Simulation summary

GaLa₂Te (Cmcm), (001) face, slab thickness = 17.4 Å / mBEEF (remark: doubtful: it includes the strain energy of another functional's geometry) / surface energy γ 0.76 J/m2
AuCu3-type Ir₃U, (111) face, slab thickness = 4.6 Å / HSE06 / work function 3.98 eV
IrMn₃Si (P2₁3) / HSE06 / theoretical E_gap 0.00 eV
AlMgAu₄Pd₆ (Amm2) / PET-OMat-S (machine-learned potential) / G_VRH 31.96 GPa / aggregate Young's modulus Y (VRH) 88.95 GPa / highest zone-center phonon frequency of the computed cell 275.8 1/cm / excess enthalpy over a mechanical mixture of Cmmm Pd₃Au₂Al and Cmmm Pd₃Au₂Mg -4.881 meV/atom / Hill-averaged Poisson ratio 0.392 / longitudinal acoustic velocity (polycrystalline average) 3.764 km/s
Cu₃CoTi₄ (I4mm), neutral Ti vacancy (site 1 of 3), supercell size: 32 atoms / GGA-PBEsol / density of states within about 0.4 eV of the Fermi energy 0.980 states/eV per atom
Ti₃ZrTe₈, Te-site As (next to 3 Ti) in a sheet, 1 in every 24 substituted / r²SCAN+rVV10 (remark: doubtful) / work function 5.27 eV
rock-salt ScN (Fm-3m), Cd substituting for Sc, 1 in 27 / PET-OMat-S (machine-learned potential) / substitutional energy 6.00 eV
AlPSe₃ (R3) / HSE06+D3(BJ) (remark: doubtful: it includes the strain energy of another functional's geometry) / heat of formation -0.45 eV per atom
Sn₂Cs₄Br₃ClI₄ (C2/m) / r²SCAN / average volume per atom 45.8 A^3/atom
Ga3AlSe3S (P63mc), Ge substituting for Al, 1 in 6 / r²SCAN+D3(BJ) / theoretical width of the largest electronic gap close to E_F 0.883 eV / theoretical energy of the lowest unoccupied state relative to the highest occupied state 0.000 eV
Bi₄Sb₂Se₄S₂Te₃ (P-1) / r²SCAN+D3(BJ) / orientationally averaged effective hole mass (harmonic average) 0.547 m₀ / excess enthalpy over a mechanical mixture of P-1 Bi₆Se₄S₂Te₃ and P-1 Sb₆Se₄S₂Te₃ -2.877 meV/atom
Ga7As6Sb (Cm), neutral As vacancy (site 6 of 6), 42-atom cell, from the pure elements / r²SCAN-L (remark: doubtful: it includes the strain energy of another functional's geometry) / formation energy E_f 3.31 eV
GaAl2B2As5 (R3m), Pb substituting for Ga, 1 in 4 / LDA (remark: doubtful: the moment doesn't fit the electron count, so bands are partly filled on this k-mesh) / total magnetization of the cell 0.556 Bohr magnetons / largest on-site spin moment 0.186 Bohr magnetons
Al₂Ga₃Y (P-3m1), (11-20) face, slab thickness = 11.3 Å / r²SCAN+SOC (remark: doubtful: it includes the strain energy of another functional's geometry) / surface energy γ 1.03 J/m2
Cu₃Ni (I4/mmm) / WC / density of states within about 0.2 eV of the Fermi energy 0.364 states/eV per atom
MoTaN (R3m), (11-20) face, slab thickness = 7.4 Å / BEEF-vdW / work function 4.15 eV
MoWSSe₃ (P2₁/m), two-dimensional structure, 1L / HSE06@PBE / theoretical minimum direct band gap 2.067 eV
Sc₂S₃, S-site F (3-fold site) in a sheet, 1 in every 21 substituted / HSE06 / theoretical width of the largest electronic gap close to E_F 2.904 eV / theoretical energy of the lowest unoccupied state relative to the highest occupied state 0.000 eV
BiAlCa₂O₆ (P2₁/c), (010) face, slab thickness = 11.1 Å / r²SCAN+D3(BJ)-ATM / surface energy γ 1.56 J/m2
Al₄InN₄Sb (I-4) / TPSS (remark: doubtful) / orientationally averaged effective hole mass (harmonic average) 1.508 m₀
Ga₂InP₃ (P2), neutral O at an interstitial site, 24-atom cell, μ_i = μ_i(pure element) / GGA-PBEsol / formation energy E_f -1.42 eV
Ag₅F₃Br₂ (C2/m) / SevenNet-l3i5 (machine-learned potential) (remark: doubtful: it relaxed to a cell whose proportions differ from the given one's by over 8%) / bulk modulus K 47 GPa
W₃NbS₇Se (Cm), S-site Cl (site 4 of 7), 1 in every 14 substituted / rev-vdW-DF2 / density of states within about 0.4 eV of the Fermi energy 0.183 states/eV per atom
Co₇InMn₄Si₄ (Fd-3m), well-separated dopants / GGA-PBEsol (remark: doubtful) / pair association energy (negative favors association) 0.076 eV